We ran DFT-HSE06 on a neutral interstitial He atom in orthorhombic Ta2NbMoB4 (space group Amm2) (24-atom cell, from the pure elements) (remark: doubtful: it includes the strain energy of another functional's geometry) and found that its defect formation enthalpy ΔHf is 6.36 eV. When substitutional Cd on the Pd site in trigonal Y3PdAg2 (space group P-3m1) (1 in 6) is calculated with DFT-r2SCAN, the density of electronic states g(E) within roughly 0.4 eV on either side of the Fermi level is 0.644 states/eV per atom.